Formula, Symmetry, Theory, Remark, Formation energy [eV/atom]
Al3Ir2RhZr3, "P-62m, #189", TM, -, -0.87
Cu2MoTi3, "P-3m1, #164", PBEsol, -, -0.10
AuLiMgZr, "F-43m, #216", PET-OMAD-S+D3(BJ) (machine-learned potential), -, -0.41
CdMn4Se4Te, "Cm, #8", MACE-MPA-0 (machine-learned potential), not the ground state, -0.41
CsLaSTe, R3m, vdW-DF3-opt2, -, -1.76
BaSrSn4As4, P2/m, r2SCAN+rVV10+SOC, -, -0.65
ClF5TiZr, "I4mm, #107", vdW-DF-C09, not the ground state; doubtful: it includes the strain energy of another functional's geometry, -3.21
Pt3Cd, P-6m2, PBEsol, -, -0.07
Ge2Li3Rh6Si, "Immm, #71", HSE06, -, -0.92
N2SrTi, "R-3m, #166", PET-OMAD-S (machine-learned potential), -, -1.29
AlInO6SnSr, "R3, #146", r2SCAN, -, -2.43
Li2Na2S3SeZn2, "Cm, #8", PBEsol, -, -1.05
CsPbInCl6, P312, PBEsol, -, -1.41
C2N2TaTi3, "I4/mmm, #139", PBEsol, -, -1.38
Ge2NbSi2Ti, "C2, #5", HSE06, -, -0.49
Ag3LaNi2, "P6/mmm, #191", SevenNet-l3i5 (machine-learned potential), -, -0.10